Computed values

Task: estimate the r²SCAN result for the complex formed by a Ge monovacancy and H in an interstitial position in α-quartz GeO2 (charge -1).
Answer: Bader charge of O (one atom 4.7 Å from the defect's centre) -1.27 e

Q: What does r2SCAN+rVV10 give for one Al atom on free-standing monolayer 1T-SnS2 with two S vacancies, one in each face and as close as they can be (at its deepest site) (remark: the spin state depends on the k-mesh)?
A: The Hirshfeld moment of Al is 0.01 μB and the net spin moment is 1 μB.

Q: What does r2SCAN with HSE06 band edges give for interstitial Ta in Dy2O3 [Ia-3] (remark: a lower state may be missing)?
A: The highest stable charge is 5 e and the lowest stable charge is -1 e.

Q: What does B2GP-PLYP-D3(BJ)//ωB97X-D3(BJ) give for the gas-phase dissociative ionization e⁻ + W(iPr)Cl5 → W(iPr)Cl4⁺ + Cl + 2 e⁻ (remark: not checked against measurements; a ground state's spin is unsure)?
A: The thermochemical threshold energy at 0 K is 9.90 eV.

Task: estimate the ωB97M-V//ωB97X-D3(BJ) result for the reaction CH2FCl(g) + e⁻ → CH2Cl(g) + F⁻(g) (remark: not checked against measurements).
Answer: thermochemical threshold energy at 0 K 1.36 eV

Task: estimate the r²SCAN result for wurtzite GaN with Ca on 4.17% of the cation sites and Nb on 2.08% of the cation sites (stress-free, one quasi-random Ga45Ca2NbN48 cell) (remark: not checked against measurements).
Answer: static permittivity perpendicular to c (at fixed strain) 10.11 and static permittivity along c (at fixed strain) 11.33

Q: What does LAK give for D023 Al3Zr [I4/mmm] (D023 structure) (remark: not checked against measurements)?
A: The ballistic conductance per area (across the (001) plane) is 0.296 ×10¹⁵ S/m², the ballistic conductance per area (across the (100) plane) is 0.431 ×10¹⁵ S/m², the ballistic conductance per area (across the (110) plane) is 0.429 ×10¹⁵ S/m², the ballistic conductance per area (across the (101) plane) is 0.429 ×10¹⁵ S/m², the ballistic conductance per area (across the (111) plane) is 0.426 ×10¹⁵ S/m² and the ballistic conductance per area (mean over all planes) is 0.391 ×10¹⁵ S/m².

Task: estimate the binary-encounter-Bethe (BEB) theory on Hartree-Fock orbitals with an ωB97M-V threshold result for gaseous InMe2(NHMe) (name: dimethyl(methylamido)indium) (remark: not checked against measurements).
Answer: electron-impact ionization rate coefficient (Maxwellian electrons, kT = 2 eV) 6.2e-16 m³/s, electron-impact ionization rate coefficient (Maxwellian electrons, kT = 3 eV) 4e-15 m³/s, electron-impact ionization rate coefficient (Maxwellian electrons, kT = 5 eV) 2.3e-14 m³/s and electron-impact ionization rate coefficient (Maxwellian electrons, kT = 10 eV) 1.1e-13 m³/s

Task: estimate the optB88-vdW//rev-vdW-DF2 result for CH3CHC* dissociation to CH2CHC* + H* over Si-terminated TiSi(210) (lattice constants b < c < a) (remark: not checked against measurements).
Answer: reaction energy (each species adsorbed separately) 0.10 eV

Q: What does transition-state theory on RPBE//r2SCAN+rVV10 give for the ligand transfer F* + BBr3 → Br* + BFBr2, which hands Br to a top Hf atom (originally bonded to 5 F and 3 O) on fluorinated monoclinic HfO2(-111), with 18.3 F per nm² (1.31 nm² cell) (remark: r2SCAN+rVV10 missed its lab check on barriers; a lower path may exist; a surface atom is also pulled from its site; the starting site has a lower form; the surface is metastable, as it has a lower form)?
A: The log10 of the rate of crossing the barrier in s⁻¹ (from the gas at 1 Torr, per free site, 150 °C) is -9.5, the log10 of the rate of crossing the barrier in s⁻¹ (from the gas at 1 Torr, per free site, 250 °C) is -7.5 and the log10 of the rate of crossing the barrier in s⁻¹ (from the gas at 1 Torr, per free site, 350 °C) is -6.1.

Task: estimate the ωB97X-D3(BJ) result for the gas-phase reaction HN(CH3)2 + Si(OCH3)(OSiH3)3 → Si(OH)(OSiH3)3 + N(CH3)3 (second reactant: a molecular model of a methoxy group; surface modeled: silica).
Answer: H-O distance (new bond in the first product) 0.96 Å, H-O Mayer bond order (new bond in the first product) 0.93, C-N distance (new bond in the second product) 1.45 Å, C-N Mayer bond order (new bond in the second product) 1.01 and Hirshfeld charge on the C at the reaction site in the second product -0.07 e

Task: estimate the HSE06 result for substitutional Si on the Cu site in cuprite (Cu2O) (remark: a further charge may be stable).
Answer: lowest stable charge 0.00 e

Q: What does HSE06 give for substitutional Sb on the Si site in α-quartz SiO2 [P3_221] (in its lowest form at each charge) (remark: not checked against measurements)?
A: The lowest principal value of the elastic dipole (positive if it expands the crystal) (charge +1, Fermi level at the valence band top) is -2.0 eV, the middle principal value of the elastic dipole (positive if it expands the crystal) (charge +1, Fermi level at the valence band top) is 0.9 eV and the highest principal value of the elastic dipole (positive if it expands the crystal) (charge +1, Fermi level at the valence band top) is 2.1 eV.

Q: What does ωB97X-D3(BJ) give for the gas-phase oxygen transfer Ru(C2H5)Cp(CO) + N2O → RuO(C2H5)Cp(CO) + N2?
A: The Ru-O distance (new bond in the first product) is 1.78 Å, the Ru-O Mayer bond order (new bond in the first product) is 1.49 and the Hirshfeld charge on the Ru in the first product is 0.46 e.

Task: estimate the r²SCAN result for interstitial In in HfSiO4 [I41/amd] (in the lowest form on its migration path) (remark: a rival form or path lies close; not checked against measurements).
Answer: lowest principal value of the elastic dipole (positive if it expands the crystal) (charge +3, Fermi level at the valence band top) 20.7 eV, middle principal value of the elastic dipole (positive if it expands the crystal) (charge +3, Fermi level at the valence band top) 24.8 eV and highest principal value of the elastic dipole (positive if it expands the crystal) (charge +3, Fermi level at the valence band top) 37.3 eV

Task: estimate the r2SCAN ΔSCF result for an In atom (with a share of the trapped electrons; neighbours O at 2.08, 2.26, 2.27 and 2.49 Å; nearest metal Ga at 2.61 Å; 1.78 Å from the defect) at an O vacancy (charge 0; the missing O was bonded to 1 In, 1 Ga and 1 Zn; nearest metals Ga at 1.5 Å, Zn at 1.8 Å, In at 1.8 Å, In at 3.4 Å and Zn at 3.4 Å) in InGaZnO4 (amorphous, quench rate = 3 K/ps) (remark: not checked against measurements; a learned potential made the glass).
Answer: core-level In 3d binding-energy shift (relative to its element's mean in the defect-free film) -0.15 eV

Task: estimate the rev-vdW-DF2 result for solid Mo(C5H4tBu)2(Se2) (molecular crystal, space group P21/c, 4 formula units per primitive cell) (remark: this method missed its lab check on differences between like compounds; this functional's sublimation energies depend on the pseudopotentials).
Answer: static sublimation energy (no vibrations) 147.0 kJ/mol, sublimation enthalpy at 298 K (estimated as the static energy minus 2RT) 142.0 kJ/mol, energy to separate the crystal into unrelaxed molecules 150.7 kJ/mol and energy change of a free molecule on relaxing from its shape in the crystal -3.7 kJ/mol

Task: estimate the r2SCAN with HSE06 band edges result for P in an interstitial position in α-Ge (with the pure elements as reservoirs) (remark: an unsure finite-size correction; a lower state may be missing; not checked against measurements).
Answer: formation energy with Fermi level in mid gap 3.52 eV and most stable charge with Fermi level in mid gap 0.00 e

Task: estimate the optB88-vdW//rev-vdW-DF2 result for the reaction cyclo[CH2CH2CH2CHCH2CH2CHCH]* → cod* + H* on Si-terminated PtSi(011) (axes b < a < c) (cod: 1,5-cyclooctadiene) (remark: the same calculation in rev-vdW-DF2 missed its lab check).
Answer: activation barrier from the adsorbed reactant 1.84 eV

Q: What does PBEsol give for Mo2CoB2 [Immm] (remark: not checked against measurements)?
A: The product ρλ of resistivity and mean free path (constant mean free path, along a) is 10.4 ×10⁻¹⁶ Ω m², the product ρλ of resistivity and mean free path (constant mean free path, along b) is 8.75 ×10⁻¹⁶ Ω m², the product ρλ of resistivity and mean free path (constant mean free path, along c) is 13.8 ×10⁻¹⁶ Ω m² and the product ρλ of resistivity and mean free path (constant mean free path, averaged over directions) is 10.6 ×10⁻¹⁶ Ω m².

Task: estimate the r2SCAN+rVV10 result for a C atom (in C3H6O2; bonded to 2 H and 2 C) of reacted EtCOOH (inserted into a surface Si-Si bond) on Si(100)-(2×1), with one Cl on each dimer atom (coverage 0.85 per nm²) (remark: other products may be lower).
Answer: bond length C-H 1.09 Å, shortest bond length C-C 1.52 Å, longest bond length C-C 1.53 Å and height above the adsorbate-free surface's top heavy atom 0.9 Å

Q: What does r2SCAN+rVV10 give for the band of the bend of OH bonded to two Al (the highest in wavenumber of 3 such; 3 modes per cell) at the reacting site before the step O-H* + SiMe3(NMe2) → O-SiMe3* + HNMe2 on hydroxylated α-Al2O3(0001) slab bearing 15.3 bridging OH per square nanometer of surface (1.4 nm² cell) (remark: such values missed their lab check in r2SCAN+rVV10)?
A: The harmonic wavenumber of the band's lowest mode is 910 cm-1, the harmonic wavenumber of the band's highest mode is 951 cm-1, the harmonic wavenumber (as seen by a field normal to the surface) is 944 cm-1 and the harmonic wavenumber (as seen by a field parallel to the surface) is 922 cm-1.

Q: What does r²SCAN give for Cl in an interstitial position in Ta2N [P-31m] (Cl takes a site of N and pushes that atom out, under 1 bar each of HCl and H2, if no compound forms) (remark: not checked against measurements; the lowest interstitial has a host atom off its site, which may take a high barrier to reach)?
A: The log10 of the solubility in Cl atoms per host atom (100 °C) is -91.1, the log10 of the solubility in Cl atoms per host atom (400 °C) is -53.0 and the log10 of the solubility in Cl atoms per host atom (800 °C) is -35.3.

Q: What does r2SCAN on PBEsol geometries give for disorder due to antisite defects in PdAl [P2_13] (long-range order parameter 0.75, where 1 is ordered and 0 random)?
A: The density of states at the Fermi level is 0.28 states/(eV atom) and the energy above the perfect crystal is 0.174 eV/atom.

Q: What does HSE06 give for V_C near the 4H-SiC/SiO2 interface, SiO2 on both polar faces (1.3 Å into the 4H-SiC from interface 1, the Si face, (0001), of 4H-SiC against SiO2, at a site bonded to 4 Si) (remark: one site in one model; the defect moves or rebonds away from this site)?
A: The net spin moment (charge state +2) is 0.00 μB and the shortest distance across the vacancy, Si-Si (charge state +2) is 3.20 Å.

Task: estimate the HSE06 + Boltzmann transport with a constant mean free path result for Y3GaC [Pm-3m] (r2SCAN structure) (remark: not checked against measurements; its Fermi surface is small, so slight doping could change this greatly).
Answer: transverse orbital magnetoresistance Δρ/ρ (averaged over three axes, with field times mean free path at 100 T nm) 7.8 %, transverse orbital magnetoresistance Δρ/ρ (averaged over three axes, with field times mean free path at 1000 T nm) 250 %, longitudinal orbital magnetoresistance Δρ/ρ (averaged over three axes, with field times mean free path at 100 T nm) 1.8 % and longitudinal orbital magnetoresistance Δρ/ρ (averaged over three axes, with field times mean free path at 1000 T nm) 13 %

Q: What does PBEsol give for ZrReSi [P-62m] (r2SCAN structure)?
A: The mean Fermi velocity is 3.61 ×10⁵ m/s.

Task: estimate the r2SCAN+rVV10 result for an F atom (bonded to Mo; 3.9 Å above the adsorbate-free surface's top heavy atom) of intact adsorbed MoF6 on bare TiN (100) substrate (coverage 0.86 per nm²).
Answer: bond length F-Mo 1.90 Å

Task: estimate the RPBE result for Cl substituting for Si at the metastable form of the coincidence interface of C54 TiSi2(001) with N-terminated wurtzite AlN(000-1) (one solute atom per 0.79 nm², matched at 4:9 surface cells, rotated by 0.1°, AlN strained by 2.5% and 1.9%, with a the shortest axis and c the longest) (remark: not checked against measurements; an idealized interface, with no sites tried inside the AlN; the clean interface may be only metastable; the solute relaxes over 1 Å off that site).
Answer: segregation energy from a substitutional site in bulk TiSi2 (negative if bound) (most stable site) -1.96 eV

Q: What does r2SCAN+rVV10 give for single Na atom on free-standing monolayer 1H-MoSe2 with one Se of the top layer substituted by O (where it lands from above) (remark: this method missed its lab check)?
A: The height above the sheet's mid-plane is 3.16 Å.

Q: What does rev-vdW-DF2 give for the reaction C2H4* → CH2CH* + H* on Si-terminated C54-TiSi2(111) (remark: not checked against measurements)?
A: The reaction energy (each species adsorbed separately) is 0.00 eV.

Task: estimate the r2SCAN+rVV10 result for the (010) 180° domain wall in orthorhombic Pca21 Zr0.75Hf0.25O2 (with the tetragonal pattern kept and the polar layers in register, cations ordered with one Hf in each 12-atom cell) (remark: not checked against measurements).
Answer: wall energy 349.6 mJ/m², barrier for the whole wall to move one step (with oxygen staying in its cation tetrahedron) 28.5 mJ/m², field that removes the barrier for the whole wall to move at 0 K (with oxygen staying in its cation tetrahedron) 1.2 MV/cm, change in polarization across the wall (with oxygen staying in its cation tetrahedron) 107.8 μC/cm² and expansion across the wall 9 pm